When an In_C center in cubic diamond (C) (charge 0, spin 1/2, about C3v symmetry, nucleus: C with 3 C at 1.49 to 1.51 Å and 1 In at 1.89 Å, 3.11 Å from the atom with the most spin, mean of 3 alike) is calculated with DFT-HSE06, the A(¹³C) principal value (smallest in magnitude) is -2.75 MHz, the ¹³C hyperfine tensor eigenvalue with the second-largest absolute value is -3.07 MHz, the A(¹³C) principal value (largest in magnitude) is 13.4 MHz and the core polarisation term of the ¹³C isotropic HFCC is -6.00 MHz.

We ran DFT-r2SCAN on Mg-substituted GaSb (F-43m, 3.12% Mg occupancy on the Ga site, 5.5×10²⁰ cm⁻³) (periodic array of neutral dopants, at the undoped r2SCAN+rVV10 lattice) and found that its mean Δa/a0 (free cell) is 0.142 % and its (Δa/a)/N_dopant is 2.59 Å³.